DFT results

ordered Hf0.75Zr0.25N in P-6m2, S-for-N substitution (next to 6 Hf), 1 in every 16 substituted by SCAN -> near-Fermi-level density of states (DOS, window half-width ≈ 0.4 eV) 0.251 states/eV per atom
PtNbB in Cmcm by r2SCAN -> near-Fermi-level density of states (DOS, window half-width ≈ 0.4 eV) 0.379 states/eV per atom
Ga2NiPtSr in P4/nmm, neutral missing Ga atom (4-fold site), calculated in a cell of 30 atoms by PBEsol -> near-Fermi-level density of states (DOS, window half-width ≈ 0.4 eV) 0.510 states/eV per atom
WPt in Amm2, Ir substituting for Pt (next to 4 Pt and 8 W), 1 in 18 by r2SCAN -> near-Fermi-level density of states (DOS, window half-width ≈ 0.4 eV) 0.551 states/eV per atom
δ-molybdenum mononitride in P6_3mc, La-for-Mo substitution (site 1 of 2), 1 in every 16 substituted by HSE03 -> near-Fermi-level density of states (DOS, window half-width ≈ 0.4 eV) 0.337 states/eV per atom
orthorhombic platinum silicide in Pnma, Ag-for-Pt substitution, 1 in every 16 substituted by r2SCAN -> near-Fermi-level density of states (DOS, window half-width ≈ 0.4 eV) 0.248 states/eV per atom
Sc8SiAs3Te4 in R-3m by v2-sregTM -> near-Fermi-level density of states (DOS, window half-width ≈ 0.4 eV) 0.408 states/eV per atom
BiAu4Sr4Sb in P4/m by PBEsol -> near-Fermi-level density of states (DOS, window half-width ≈ 0.4 eV) 0.503 states/eV per atom, G_Hill 17.97 GPa, Hill-averaged Young's modulus 48.19 GPa, highest phonon frequency at q = 0 for the cell used in the calculation 145.8 cm-1, formation energy referenced to the P4/mbm phases of Sr2Au2Bi and Sr2Au2Sb 3.194 meV atom⁻¹, VRH Poisson's ratio 0.341
BaIr2B2 in I4/mmm, O substituting for B, 1 in 10 by r2SCAN -> near-Fermi-level density of states (DOS, window half-width ≈ 0.4 eV) 0.266 states/eV per atom
Ca4MgGa3 in P4/mmm, Al substituting for Ga (site 1 of 3), 1 in 12 by r2SCAN -> near-Fermi-level density of states (DOS, window half-width ≈ 0.4 eV) 0.437 states/eV per atom
Ta3TiMo2Pt2 in I4mm by HSEsol -> near-Fermi-level density of states (DOS, window half-width ≈ 0.4 eV) 0.563 states/eV per atom
HfZrCo2Zn in Imm2 by r²SCAN-L -> near-Fermi-level density of states (DOS, window half-width ≈ 0.4 eV) 0.868 states/eV per atom
Al2PAs in R-3m, neutral As-on-P antisite, 32-atom cell by HSE12s -> near-Fermi-level density of states (DOS, window half-width ≈ 0.4 eV) 0.256 states/eV per atom
ordered SnS1.25Te0.75 in P3m1 by HSEsol -> near-Fermi-level density of states (DOS, window half-width ≈ 0.4 eV) 0.196 states/eV per atom
In3Ag3Ni4 in P-3m1, Pb-for-In substitution (11-fold site), 1 in every 9 substituted by r2SCAN -> near-Fermi-level density of states (DOS, window half-width ≈ 0.4 eV) 0.557 states/eV per atom
AuAl in Pnma, Ga substituting for Au, 12.5% Ga by PBEsol (remark: doubtful: the cells may differ in a second way, such as a distortion that only some of them made, so their differences needn't come from the stated change) -> near-Fermi-level density of states (DOS, window half-width ≈ 0.4 eV) 0.249 states/eV per atom